Within rev-vdW-DF2//r2SCAN+rVV10, a full inhibitor layer of benzenethiol (bound by PhSH → C6H5* + S* + ½ H2) on bare Mo(110) (1.54 nm² cell, 2.0 molecules per nm²) (remark: r2SCAN+rVV10 missed its lab check on layers' densities and losses; the first product reacted further; this form may be reached only by further steps) is found to have a layer-averaged reaction energy per molecule of -5.05 eV and a ΔE_rxn for re-adsorbing the most weakly bound molecule of -4.53 eV.
Within r2SCAN+rVV10, a full inhibitor layer of benzoic acid (bound by PhCOOH + OH* → C7H5O2* + H2O) on amorphous SiO2 with 4.1 OH per nm² (1.45 nm² cell, 3.4 molecules per nm²) (remark: this method missed its lab check on layers' densities and losses; one patch of a glass that a learned potential made; the slab has a lower form) is found to have a layer-averaged reaction energy per molecule of -0.06 eV and a ΔE_rxn for re-adsorbing the most weakly bound molecule of 0.08 eV.
Within r2SCAN+rVV10, a full inhibitor layer of dichlorodimethylsilane (bound by SiMe2Cl2 + H* → SiC2H6Cl* + HCl) on NH2/NH-terminated amorphous Si3N4 (4.3 NH2/nm², 4.3 NH/nm²) (1.16 nm² periodic slab, molecular surface concentration 2.6 nm⁻²) (remark: this method missed its lab check on layers' densities and losses; one patch of a glass that a learned potential made; the slab has a lower form) is found to have a layer-averaged reaction energy per molecule of 0.02 eV and a ΔE_rxn for re-adsorbing the most weakly bound molecule of 0.20 eV.
Within optB88-vdW//r2SCAN+rVV10, a full inhibitor layer of ethanol (bound by EtOH → C2H5O* + ½ H2) on clean tungsten (110) surface (1.48 nm² periodic slab, molecular surface concentration 6.7 nm⁻²) (remark: r2SCAN+rVV10 missed its lab check on layers' densities and losses) is found to have a layer-averaged reaction energy per molecule of -1.43 eV and a ΔE_rxn for re-adsorbing the most weakly bound molecule of -1.04 eV.
Within RPBE//r2SCAN+rVV10, a full inhibitor layer of methanethiol (bound by MeSH → CH3S* + ½ H2) on clean copper (111) surface (1.48 nm² periodic slab, molecular surface concentration 6.1 nm⁻²) (remark: r2SCAN+rVV10 missed its lab check on layers' densities and losses) is found to have a layer-averaged reaction energy per molecule of -0.17 eV and a ΔE_rxn for re-adsorbing the most weakly bound molecule of 0.05 eV.
A full inhibitor layer of benzenethiol (bound by PhSH → C6H5* + S* + ½ H2) on clean ruthenium (0001) surface (1.57 nm² periodic slab, molecular surface concentration 1.9 nm⁻²) was studied in rev-vdW-DF2//r2SCAN+rVV10 (remark: r2SCAN+rVV10 missed its lab check on layers' densities and losses; the first product reacted further; this form may be reached only by further steps), where its layer-averaged reaction energy per molecule equals -4.41 eV and its ΔE_rxn for re-adsorbing the most weakly bound molecule equals -4.13 eV.
A full inhibitor layer of benzenethiol (bound by PhSH + OH* → C6H5S* + H2O) on amorphous Al2O3 surface with an OH density of 7.2 nm⁻² (1.11 nm² periodic slab, molecular surface concentration 2.7 nm⁻²) was studied in ωB97M-V//r2SCAN+rVV10 (remark: r2SCAN+rVV10 missed its lab check on layers' densities and losses; one patch of a glass that a learned potential made; the full layer is unfavourable at 200 °C and 100 Pa; the slab has a lower form), where its layer-averaged reaction energy per molecule equals -0.08 eV and its ΔE_rxn for re-adsorbing the most weakly bound molecule equals 0.17 eV.
A full inhibitor layer of methanethiol (bound by MeSH + OH* → CH3S* + H2O) on amorphous HfO2 with 6.7 OH per nm² (1.19 nm² cell, 3.3 molecules per nm²) was studied in r2SCAN+rVV10 (remark: this method missed its lab check on layers' densities and losses; one patch of a glass that a learned potential made), where its layer-averaged reaction energy per molecule equals 0.10 eV and its ΔE_rxn for re-adsorbing the most weakly bound molecule equals 0.30 eV.
A full inhibitor layer of HCOOH (bound by HCOOH → CHO2* + ½ H2) on clean (100) surface of TiN (1.78 nm² periodic slab, molecular surface concentration 5.6 nm⁻²) was studied in r2SCAN+rVV10 (remark: this method missed its lab check on layers' densities and losses; its electronic state is in doubt), where its layer-averaged reaction energy per molecule equals -2.49 eV and its ΔE_rxn for re-adsorbing the most weakly bound molecule equals -2.40 eV.